r²SCAN with HSE06 band edges run on β-HfMo2O8, Hf interstitial, in the growth environment that most promotes this defect finished: energy of formation for net charge +4 with the electron chemical potential at the VBM = -8.51 eV, energy of formation for net charge +3 with the electron chemical potential at the VBM = -5.80 eV, energy of formation for net charge +2 with the electron chemical potential at the VBM = -3.07 eV, energy of formation for net charge +1 with the electron chemical potential at the VBM = 0.15 eV, energy of formation for net charge 0 with the electron chemical potential at the VBM = 3.63 eV, energy of formation for net charge -1 with the electron chemical potential at the VBM = 7.53 eV
r²SCAN+rVV10 with HSE06 band edges run on 1T-ZrS2 [P-3m1], O on S's site, in the growth that favours it most finished: energy of formation for net charge 0 with the electron chemical potential at the VBM = 0.70 eV